Within r2SCAN+rVV10 with HSE06 band edges, orthorhombic PbBi<sub>2</sub>S<sub>4</sub>(001) on tetragonal PbTiO<sub>3</sub>(100) is found to have a valence band discontinuity ΔE<sub>v</sub> (positive if higher in PbBi<sub>2</sub>S<sub>4</sub>) of 0.39 eV.
Fdd2 PdF4(010) on P21/c ZrO2(110) was studied in r2SCAN+rVV10 with HSE06 band edges, where its valence band discontinuity ΔE<sub>v</sub> (positive if higher in PdF<sub>4</sub>) equals -1.15 eV and its conduction band discontinuity ΔE<sub>c</sub> (positive if higher in PdF<sub>4</sub>) equals -3.39 eV.
Ni<sub>2</sub>B on Ga<sub>2</sub>AsP(001) was studied in r2SCAN meta-GGA, where its interface energy per unit area equals 1.22 J/m2.
TiRh<sub>3</sub> on ZnO(000-1) was studied in r2SCAN with HSE06 band edges (remark: this method failed its lab check), where its Schottky barrier Φ<sub>n</sub> equals 0.19 eV and its Schottky barrier Φ<sub>p</sub> equals 2.31 eV.
rhombohedral Bi<sub>2</sub>Se<sub>3</sub>(0001) with an orthorhombic V<sub>3</sub>B<sub>4</sub>(112) overlayer was studied in r2SCAN+rVV10 with HSE06 band edges (remark: this method failed a lab check: a barrier's change between two metals on one substrate), where its Schottky barrier Φ<sub>p</sub> equals 0.86 eV.
Within a dielectric-dependent hybrid+SOC, LaGa0.5Sc0.5O3/CaZr0.25Sn0.75O3 on LaGa0.5Sc0.5O3(001) (remark: this method failed a lab check: barrier for electrons) is found to have a conduction band discontinuity ΔE<sub>c</sub> (positive if higher in CaZr<sub>0.25</sub>Sn<sub>0.75</sub>O<sub>3</sub>) of -1.719 eV.
Within r2SCAN+rVV10, cubic LaNi<sub>2</sub>(110) with a hexagonal WC(10-10) overlayer is found to have a work of interfacial separation of 4.03 J/m2, a closest atomic contact across the interface of 1.83 Å and a V<sub>CPD</sub> of 2.65 eV.
Within r2SCAN+rVV10, R-3c Ni3C(01-12) on P41212 TeO2(101) is found to have a closest atomic contact across the interface of 1.86 Å and an interface dipole potential step ΔV of -0.43 eV.
cubic CeO<sub>2</sub>(111) with a fluorite-type NiSi<sub>2</sub>(111) overlayer was studied in r2SCAN+rVV10 with HSE06 band edges (remark: this method failed a lab check: a barrier's change between two metals on one substrate), where its Schottky barrier Φ<sub>n</sub> equals 0.73 eV and its Schottky barrier Φ<sub>p</sub> equals 2.75 eV.
Within r2SCAN+rVV10 with HSE06 band edges, P63/mmc Ti2AlN(0001) on P21 HfZrO4(102) [ferroelectric hafnia (210)] (remark: this method failed a lab check: a barrier's change between two metals on one substrate) is found to have a Schottky barrier Φ<sub>n</sub> of 1.31 eV and a Schottky barrier Φ<sub>p</sub> of 4.41 eV.
Pm-3n W(111) on P-3m1 Ge2Sb2Te5(0001) was studied in r2SCAN+rVV10 (remark: this method failed a lab check: work of separation), where its work of interfacial separation equals 2.81 J/m2.
Ag₂BaSnSe₄(001) (I222) covered by RhSi(100) (P2₁3) was studied in r2SCAN+rVV10, where its closest atomic contact across the interface equals 2.36 Å and its interface dipole potential step ΔV equals -0.26 eV.
Within r2SCAN+rVV10, cubic CsCl(110) with a cubic Mg<sub>2</sub>Sn(111) overlayer is found to have a work of interfacial separation of 0.46 J/m2, a closest atomic contact across the interface of 2.51 Å and an interface dipole potential step ΔV of 1.67 eV.
CuAl<sub>2</sub> on 3C-SiC(100) was studied in r2SCAN meta-GGA, where its interface energy per unit area equals 1.92 J/m2.
Within r2SCAN+rVV10 with HSE06 band edges, rhombohedral CuInO<sub>2</sub>(11-20) with a 1T-PdTe<sub>2</sub>(0001) overlayer (remark: this method failed a lab check: a barrier's change between two metals on one substrate) is found to have a Schottky barrier Φ<sub>n</sub> of 0.79 eV and a Schottky barrier Φ<sub>p</sub> of 0.89 eV.
trigonal GeO<sub>2</sub>(10-10) on orthorhombic ScAlN<sub>2</sub>(100) [wurtzite (11-20)] was studied in r2SCAN+rVV10 with HSE06 band edges, where its valence band discontinuity ΔE<sub>v</sub> (positive if higher in GeO<sub>2</sub>) equals -2.07 eV and its conduction band discontinuity ΔE<sub>c</sub> (positive if higher in GeO<sub>2</sub>) equals -0.84 eV.
Within r2SCAN with hybrid band edges, amorphous Nb0.6Si0.4O1.97N0.22 on GaN (remark: a learned potential made the glass) is found to have a valence band offset (hole barrier) of 0.986 eV.
NiBi<sub>2</sub> on c-BN(001) was studied in r2SCAN meta-GGA, where its interface energy per unit area equals 5.12 J/m2.
Within r2SCAN+rVV10 with HSE06 band edges, 1L-PtTeS/1L-HfSe<sub>2</sub> (remark: this method failed a lab check: barrier for holes) is found to have a valence band discontinuity ΔE<sub>v</sub> (positive if higher in HfSe<sub>2</sub>) of 0.541 eV.
Within r2SCAN+rVV10, orthorhombic YGe<sub>3</sub>(001) with a cubic Co<sub>2</sub>MnSi(111) overlayer is found to have a work of interfacial separation of 3.94 J/m2, a closest atomic contact across the interface of 2.37 Å and a V<sub>CPD</sub> of -0.02 eV.
Within r2SCAN+rVV10, spinel Mg<sub>2</sub>GeO<sub>4</sub>(110) with a hexagonal TaSi<sub>2</sub>(10-10) overlayer is found to have a closest atomic contact across the interface of 1.68 Å and an interface dipole potential step ΔV of -0.85 eV.
Within r2SCAN meta-GGA, Ti in the Rh matrix (T = 400 K) is found to have a free energy change per solute atom on segregation from the bulk to grain boundaries of -0.164 eV, a grain boundary segregation energy for the lowest-energy site of -0.181 eV and a volume change per solute atom of 1.082 Å3.
Within r2SCAN+rVV10 with HSE06 band edges, Al(001) on SnO2(110) (rutile structure) is found to have a Schottky barrier Φ<sub>n</sub> of -0.56 eV.
cubic Si(100) with a tetragonal BaTiO<sub>3</sub>(100) overlayer was studied in r2SCAN+rVV10, where its minimum atom–atom separation across the interface equals 1.67 Å.